An O atom (bonded to 2 In and 2 Zn; 2.94 Å from the defect) at an O vacancy (charge 0; the missing O was bonded to 1 In, 1 Ga and 1 Zn; nearest metals In at 1.8 Å, Zn at 1.9 Å, Ga at 2.3 Å, In at 2.9 Å and In at 3.5 Å) in amorphous InGaZnO4 was studied in DFT (r2SCAN) (remark: not checked against measurements; a learned potential made the glass; with the core hole its sign may differ), where its O 1s XPS binding energy shift (initial-state approximation) referenced to the mean of all O sites in the defect-free film equals -0.46 eV and its initial-state O 1s core-level binding energy shift relative to the same atom in the defect-free structure equals 0.01 eV.